Simulation summary

- AgInSiSe4 [#82], Hf_In defect, 1-in-5 replacement: DD-PBE0 calculated largest spacing between adjacent energy levels near the Fermi level 1.673 eV, calculated E_gap (HOMO-LUMO) 0.572 eV, net spin magnetization integrated over the cell 1 μB, largest local magnetic moment (spin contribution) 0.428 μB
- CaCrF5 [#15]: optPBE-vdW largest local magnetic moment (spin contribution) 2.783 μB
- (100)-oriented BaSe2S surface [#113], t_film = 10.6 Å: PBEsol+D3(BJ) CBM depth below vacuum 3.92 eV
- (100)-oriented YGe surface [#62], t_film = 15.8 Å: r²SCAN E_vac − EF 2.34 eV
- (100)-oriented PdNiP surface [#129], t_film = 14.3 Å: LDA density of states within about 0.2 eV of the Fermi energy 0.477 states/eV per atom
- Ca2PdAu [Fm-3m], (110) surface, 12.5 Å film: HISS+SOC (remark: doubtful) density of states within about 0.2 eV of the Fermi energy 0.398 states/eV per atom
- ordered Sn0.25Ge0.75Te [#6], B_Ge defect (site 2 of 3), 1-in-12 replacement: LDA (remark: doubtful: the moment doesn't fit the electron count, so bands are partly filled on this k-mesh) calculated largest spacing between adjacent energy levels near the Fermi level 0.240 eV, calculated E_gap (HOMO-LUMO) 0.000 eV
- (11-20)-oriented Mg4PtPdGe2 surface [#187], t_film = 4.4 Å: r2SCAN+SOC E_vac − EF 3.84 eV
- Y3AsS2 [P-3m1]: PBEsol compression modulus 95 GPa
- CaTi2O4 [Cmcm], Lu substituting for Ca, 1 in 6: PBEsol density of states within about 0.4 eV of the Fermi energy 0.429 states/eV per atom
- (001)-oriented Ti2BN surface [#63], t_film = 4.5 Å: PBEsol E_vac − EF 3.53 eV
- SrCoSi [#129]: PBEsol E_form -0.52 eV/atom
- SrNi2Ga2 [#129]: r²SCAN density of states within about 0.2 eV of the Fermi energy 0.608 states/eV per atom
- orthorhombic SiS2 [Ibam], Mg substituting for Si, 1 in 12: r2SCAN+D3(BJ) energy of substitution 1.93 eV
- MgScSe2 [#164], neutral Se_i defect, 36-atom host supercell, chemical potentials taken from the elemental phases: PBEsol E_f 1.59 eV
- Hf3Zr2C2N3 [#12], Bi_Hf defect (next to 3 C and 3 N), 1-in-9 replacement: r²SCAN density of states within about 0.4 eV of the Fermi energy 0.222 states/eV per atom
- VReCoPt [#10]: PBEsol (remark: doubtful: it relaxed to a cell whose proportions differ from the given one's by over 8%) density of states within about 0.4 eV of the Fermi energy 0.812 states/eV per atom, VRH shear modulus G 166.2 GPa, Young's modulus (Voigt–Reuss–Hill average) 422.3 GPa, Hill-averaged Poisson ratio 0.270, vL (polycrystal) 5.785 km/s, transverse elastic wave velocity in the polycrystal 3.246 km/s
- Rb2CdGe [#63], As_Ge defect, 1-in-8 replacement: r2SCAN+SOC (remark: doubtful: it includes the strain energy of another functional's geometry) energy of substitution -0.88 eV
- Hf5Ti2C7 [#12], P_C defect (site 2 of 4), 1-in-21 replacement: r²SCAN energy of substitution 0.74 eV
- Y4Ir7Ge6 [#229], neutral V_Ge defect, cell size N_atoms = 34: HISS density of states within about 0.4 eV of the Fermi energy 0.353 states/eV per atom
- Pd2B [#58], Al_Pd defect, 1-in-16 replacement: MS0 density of states within about 0.4 eV of the Fermi energy 0.235 states/eV per atom
- La2SnI2 [#164], neutral V_Sn defect, cell size N_atoms = 35: r2SCAN+D3(BJ) calculated largest spacing between adjacent energy levels near the Fermi level 0.316 eV, calculated E_gap (HOMO-LUMO) 0.000 eV
- ScHf2Zr4Ti [#123], neutral Sc_Hf defect (next to 4 Ti and 8 Zr), 32-atom host supercell, chemical potentials taken from the elemental phases: PET-MAD-S 1.6 (machine-learned potential) E_f 0.05 eV
- CdBi2PbO6 [#146], H_O defect (site 1 of 2), 1-in-24 replacement: r²SCAN net spin magnetization integrated over the cell 1 μB, largest local magnetic moment (spin contribution) 0.200 μB